First-principles data

* NiTcI6 (space group P42/m, No. 84): r2SCAN+rVV10 volume per atom 35.9 Å³/atom
* FeV2O4 (space group Fddd): r2SCAN+U volumetric mass density 4.85 g/cm³, energy relative to competing phases -35 meV atom⁻¹ [lab value: FeV2O4 (spinel, Fd-3m): density = 4.86 g/cm³ (X-ray density)]
* RbLiLu2O4 (space group Amm2): r2SCANh volume per atom 15.4 Å³/atom
* Sc3Be3Si2B (space group P-62m, No. 189): GGA-PBE total magnetic moment per atom 0.00 μB/atom
* LiMnSi2O6 (space group Cmc21, No. 36): r2SCAN+U+rVV10 ΔE_f -2.69 eV atom⁻¹
* SrZnOTe (space group P63mc, No. 186): HSE ΔE_f -1.74 eV atom⁻¹
* TiSiTe3 (space group P-1): r²SCAN ΔE_f -0.51 eV atom⁻¹
* Sr2Ni2O3F2 (space group Fmmm, No. 69): r²SCAN volume per atom 13.2 Å³/atom
* Na3Sn2NbN4 (space group P-3m1, No. 164): r²SCAN volumetric mass density 5.06 g/cm³, cohesive energy 3.99 eV atom⁻¹
* RbPtF3 (space group Pm-3m, No. 221): r²SCAN volumetric mass density 6.71 g/cm³, cohesive energy 3.63 eV atom⁻¹
* MoPt2Al7 (space group I4/mmm): r²SCAN volume per atom 16.3 Å³/atom
* Co2O3 (space group C2/m, No. 12): PBE+U volumetric mass density 5.76 g/cm³, DOS at E_F 0.40 per eV per atom [lab value: Co2O3 (phase not stated): density = 5.18 g/cm³ (given as specific gravity)]